First-principles data

Y3ZnN in Pm-3m | r2SCAN-L | electronic density of states near the Fermi level (within about 0.4 eV): 0.786 states/eV per atom
HfTiNi<sub>3</sub>CuGa<sub>2</sub> in P3m1, 1 + 1 superlattice | LDA | electronic density of states near the Fermi level (within about 0.4 eV): 0.584 states/eV per atom
Nb<sub>2</sub>Co<sub>4</sub>AlGa in P4/mmm, 1 + 1 superlattice | PBEsol | electronic density of states near the Fermi level (within about 0.4 eV): 0.521 states/eV per atom | spin polarization around the Fermi energy: 11.97 % | maximum site-projected spin moment: 0.994 μB | spin-orbit-induced magnetic anisotropy energy (positive for an easy axis): 0.000 meV/atom | uniaxial magnetocrystalline anisotropy constant K<sub>u</sub> (positive for easy axis): 0.005 MJ/m³ | orbital part of the moment on the most strongly magnetic element: 0.034 μB
Ir<sub>3</sub>Ni<sub>2</sub> in R-3m | PBEsol | electronic density of states near the Fermi level (within about 0.4 eV): 1.392 states/eV per atom | spin polarization around the Fermi energy: -5.82 % | maximum site-projected spin moment: 0.173 μB
TaPd in P4/nmm | HSE06 | electronic density of states near the Fermi level (within about 0.4 eV): 0.387 states/eV per atom
CuIrAl10 in Pmmm, 2 + 2 superlattice | PBEsol | electronic density of states near the Fermi level (within about 0.4 eV): 0.345 states/eV per atom
BaSiGe in P2/c, 2 + 2 superlattice | PBEsol | electronic density of states near the Fermi level (within about 0.4 eV): 0.281 states/eV per atom | Hill-averaged shear modulus G<sub>H</sub>: 33.85 GPa | E<sub>VRH</sub>: 83.12 GPa | Poisson's ratio (Voigt–Reuss–Hill average): 0.228 | longitudinal wave velocity of the polycrystalline aggregate: 4.353 km/s | transverse acoustic velocity v<sub>T</sub> in polycrystalline form: 2.584 km/s
AuAlZn in P4/nmm, 1 + 1 superlattice | r2SCAN | electronic density of states near the Fermi level (within about 0.4 eV): 0.328 states/eV per atom
Sr2Ni2Cu2SiGe in P3m1, 1 + 1 superlattice | PBEsol | electronic density of states near the Fermi level (within about 0.4 eV): 0.483 states/eV per atom
Sc<sub>3</sub>Ru<sub>2</sub>Fe in P4/mmm | WC | electronic density of states near the Fermi level (within about 0.4 eV): 0.994 states/eV per atom | spin polarization around the Fermi energy: -42.13 % | maximum site-projected spin moment: 1.712 μB
Zr<sub>2</sub>CuAsP in P3m1, 4 + 4 superlattice | PBEsol | electronic density of states near the Fermi level (within about 0.4 eV): 0.456 states/eV per atom
MnMoIr<sub>6</sub> in P-6m2, 1 + 1 superlattice | TM | electronic density of states near the Fermi level (within about 0.4 eV): 0.783 states/eV per atom | spin polarization around the Fermi energy: 40.12 % | maximum site-projected spin moment: 2.992 μB